{"formula": "AgCuZnGeTe4", "sg": "I-4, #82", "xc": "SevenNet-0 (machine-learned potential)", "bulk modulus [GPa]": 45}
{"formula": "K2PdH6", "sg": "Fm-3m", "xc": "DFT (PBEsol)", "bulk modulus [GPa]": 17}
{"formula": "Ti4InSnC2", "sg": "P-6m2, #187", "xc": "HSEsol", "bulk modulus [GPa]": 157}
{"formula": "Ac2HfN2O2", "sg": "I4/mmm, #139", "xc": "DFT (PBEsol)", "bulk modulus [GPa]": 158}